Computed values

At the PBE level, Sn3ZnTe4 in Pm-3m shows a density of 6.284 g/cm³, a mean distance to the nearest neighbour of 3.134 Å, a lattice constant a of 6.268 Å and a mean distance from the Zn site to its 6 nearest neighbours of 3.134 Å.
According to r2SCAN, Hg5S4Se in Imm2 has a density of 7.490 g/cm³, a mean distance to the nearest neighbour of 2.575 Å, a lattice constant a of 4.233 Å, a lattice constant b of 21.17 Å, a lattice constant c of 5.988 Å and a mean distance from the Hg site to its 4 nearest neighbours of 2.594 Å.
At the PBE level, AlNiCoTi in Pmmm shows a density of 6.341 g/cm³, a mean distance to the nearest neighbour of 2.512 Å, a lattice constant a of 2.875 Å, a lattice constant b of 4.120 Å, a lattice constant c of 4.255 Å and a mean distance from the Ni site to its 12 nearest neighbours of 2.666 Å.
According to PBE, Al2GaScN4 in P3m1 has a density of 3.922 g/cm³, a mean distance to the nearest neighbour of 1.939 Å, a lattice constant a of 3.239 Å, a lattice constant c of 10.47 Å and a mean distance from the Sc site to its 4 nearest neighbours of 2.056 Å.
According to PBEsol, NiMnP2 in P-3m1 has a density of 5.991 g/cm³, a mean distance to the nearest neighbour of 2.290 Å, a lattice constant a of 3.301 Å, a lattice constant c of 5.156 Å and a mean distance from the Mn site to its 6 nearest neighbours of 2.324 Å.
According to PBE, Ti2SrSi2 in P4mm has a density of 2.916 g/cm³, a mean distance to the nearest neighbour of 2.621 Å, a lattice constant a of 4.447 Å, a lattice constant c of 6.897 Å and a mean distance from the Ti site to its 4 nearest neighbours of 2.533 Å.
According to PBE, Cu2BaPCl in I4mm has a density of 4.434 g/cm³, a mean distance to the nearest neighbour of 2.634 Å, a lattice constant a of 4.120 Å, a lattice constant c of 14.60 Å and a mean distance from the Cl site to its 9 nearest neighbours of 3.457 Å.
At the PBE+D3(BJ) level, HgPbSe2 in R3m shows a density of 7.339 g/cm³, a mean distance to the nearest neighbour of 2.722 Å, a lattice constant a of 4.343 Å, a lattice constant c of 23.52 Å and a mean distance from the Se site to its 3 nearest neighbours of 2.722 Å.